According to PBEsol ΔSCF on r²SCAN+rVV10 geometries, a surface Ge atom (bonded to 3 Ge, and to Al of the adsorbate; 0.2 Å below the adsorbate-free surface's top heavy atom) beside the adsorbed product of the step AlMe2(OiPr) → AlMe(OiPr)* + Me* on bare Ge(100), with buckled dimers (p(2×2)) (coverage 0.78 per nm²) (remark: its lab check passed, but had no case like this; a 3p hole stands in for the 3d one; the product may have lower forms) has a core-level Ge 3d5/2 binding energy (from the vacuum level of the adsorbate-free surface, calibrated to one measured line) of 33.70 eV and a core-level Ge 3d5/2 binding-energy shift (relative to the substrate's own line) of -0.12 eV.